We ran HSE06 on interstitial O near the interface of amorphous Al2O3 on amorphous InGaZnO4 (1.5 Å into the amorphous InGaZnO4 from interface 2, bonded to 1 In + 2 O at charge +2, bonded to 1 Al + 1 Ga + 1 In + 1 Zn at charge -2) (remark: one site in one model; a metastable level; this method missed its lab check; includes rebonding) and found that its vertical charge transition level above the VBM of amorphous InGaZnO4 (charge +1 → 0) is 3.29 eV, its E(q = 0, geometry of q = +1) − E(q = 0, relaxed geometry) is 1.68 eV, its vertical charge transition level above the VBM of amorphous InGaZnO4 (charge 0 → +1) is 0.23 eV, its E(q = +1, geometry of q = 0) − E(q = +1, relaxed geometry) is 1.37 eV and its configuration coordinate displacement ΔQ for the +1/0 transition is 8.4 amu^½ Å.

We ran HSE06 on near-interface N_O in an a-SiO2/a-InGaZnO4 stack (0.3 Å into the amorphous SiO2 from interface 1, at a site bonded to 1 In + 1 Si + 1 Zn) (remark: one site in one model; a metastable level; a nearby site is lower; a lower state of another sort isn't counted; includes a wider rearrangement of the stack; not converged with the cell's size; an unsure charge correction; its depth differs with its charge; this method missed its lab check; includes rebonding) and found that its vertical charge transition level above the VBM of amorphous InGaZnO4 (charge +4 → +5) is 0.19 eV, its E(q = +5, geometry of q = +4) − E(q = +5, relaxed geometry) is 2.10 eV and its configuration coordinate displacement ΔQ for the +5/+4 transition is 7.1 amu^½ Å.